DFT results

Compound, Symmetry, System, Theory, Remark, Result
unsupported 6-cation-layer ZrO2 (100) slab cleaved from the centrosymmetric orthorhombic Pbcn phase, -, "indexed on a 5.0 × 5.6 × 5.2 Å cell, with 1 H2O taken up on each face per 29 Å² cell", HSE06 on r2SCAN+rVV10 geometries, not checked against measurements, energy of the parent bulk crystal relative to the bulk monoclinic (P21/c) phase 112.1 meV per cation
splitting of Al(CH3)3* into Al(CH3)2* and CH3* on the (110) face of molybdenum with preadsorbed bromine at 5.3 × 10¹⁴ cm⁻², -, 1.12 nm² cell, optB88-vdW//rev-vdW-DF2, "the same calculation in rev-vdW-DF2 missed its lab check on clean surfaces' barriers; the layer rearranges into a higher form than its reference, and a lower one may exist", "transition-state level on the energy profile, with the gas-phase reactant as zero -0.77 eV"
Al2NiY, No. 63, "r2SCAN structure, axes a < c < b", HSE06 + Boltzmann transport with a constant mean free path, the same calculation in r2SCAN missed its lab check; a component's sign depends on the scattering that is assumed; so anisotropic that a polycrystal's value can lie far from the mean, "low-field Hall coefficient R_0 for H ∥ a at T = 295 K -0.663 ×10⁻¹⁰ m³/C; 295 K ordinary Hall coeff. (low field, B along b, − for electrons, + for holes) 4.91 ×10⁻¹⁰ m³/C; low-field ordinary Hall coeff. (295 K, B ∥ c, n-type negative) 2.99 ×10⁻¹⁰ m³/C; directional mean of the ordinary Hall coefficient for ω_cτ ≪ 1 at 295 K (R_H < 0 for electrons) 2.41 ×10⁻¹⁰ m³/C"
gas-phase DEA reaction SiH2Br + e⁻ → SiH2 + Br⁻, -, -, B2GP-PLYP-D3(BJ)//ωB97X-D3(BJ), not checked against measurements, 0 K thermochemical threshold energy -0.18 eV
gas-phase reaction Cu(hfac)(PH3) → Cu(hfac) + PH3, -, hfac: hexafluoroacetylacetonato, PBE0-D3(BJ), this method missed its lab check, BDE_298 151.6 kJ/mol; reaction entropy at 298 K and 1 bar 122 J/(mol K)
gas-phase reaction TiF4(C2H4) → TiF4 + C2H4, -, -, CCSD(T)//PBE0-D3(BJ), not checked against measurements; a ligand is only loosely held, BDE_298 15.0 kJ/mol
"hydroxylated monoclinic HfO2(-111) surface (2.3 terminal OH/nm², 2.3 bridging OH/nm²)", -, "surface O atom (bonded to 3 Hf, and to Hf of the adsorbate; 1.0 Å below the adsorbate-free surface's top heavy atom) beside the adsorbed product of the step O-H* + O-Hf(OMe)3* → (O)2Hf(OMe)2* + MeOH (earlier: Hf(OMe)4 monomer binds at O-H and loses OMe as MeOH), coverage 0.76 per nm²", r2SCAN+rVV10, the product may have lower forms, shortest O–Hf bond 2.09 Å; longest O–Hf bond length 2.41 Å; substrate–adsorbate bond distance d(O–Hf) 2.24 Å
amorphous InGaZnO4, -, "O atom (bonded to 1 In and 3 Zn; 3.00 Å from the defect) at interstitial H (charge -1; as H on metal; nearest metals Zn at 1.7 Å, Zn at 1.7 Å, Ga at 2.2 Å, In at 2.8 Å and In at 3.0 Å)", HSE06 on r2SCAN geometries, such values missed their lab check; a learned potential made the glass; usually not the lowest form at this charge, C_Q(¹⁷O) -1.12 MHz
methylated amorphous SiO2 with 2.8 Si-CH3/nm² and 1.4 OH/nm² (model of SiOCH), -, "reaction O-H* + HBpin → O-B(pin)* + H2 (HBpin = pinacolborane), 1.45 nm² cell, gas at 10 Pa", transition-state theory on HSE06-D3(BJ)//r2SCAN+rVV10, not checked against measurements; one patch of a glass that a learned potential made; the slab may have a lower form, activation energy from the local Arrhenius slope for gaseous product desorption at 250 °C 0.01 eV; log10 of the rate coefficient for desorption of the gaseous product in s⁻¹ at 250 °C 11.7
Al(C2H5)Cl* fragmentation step giving AlCl* + C2H5* on an IrAl(110) slab with an Al/Ir mixed termination, -, -, optB88-vdW//rev-vdW-DF2, the same calculation in rev-vdW-DF2 missed its lab check, "forward barrier E_a,fwd, referenced to the adsorbed reactant 0.67 eV"
interstitial hydrogen near the interface between amorphous Al2O3 and the underlying amorphous InGa3Zn2O8, -, "4.0 Å into the amorphous InGa3Zn2O8 from interface 1, bonded to 1 O at charge +1, bonded to 1 Ga + 1 Zn at charge -1", HISS, one site in one model; one charge is only metastable; includes a wider rearrangement of the stack; the same calculation in HSE06 missed its lab check, (+1/0) charge transition level above the a-InGa3Zn2O8 VBM 6.83 eV
2H-WS2 (P63/mmc) with Nb on 4.17% of the W sites (7.7×10²⁰ cm⁻³), -, "bulk layered crystal, periodic array of neutral dopants, at the undoped r2SCAN+rVV10 lattice, no spin-orbit coupling", LAK on r2SCAN+rVV10 geometries, not checked against measurements, E_V(doped) − E_V(undoped) with the host cores aligned 0.087 eV; VBM spectral weight 97 %; fraction of the valence band edge state on niobium 3.8 %; host-core-aligned shift of the conduction band minimum (CBM) with doping 0.035 eV; spectral weight P_Km(k) of the conduction band edge state 97 %; Nb character of the CBM 1.0 %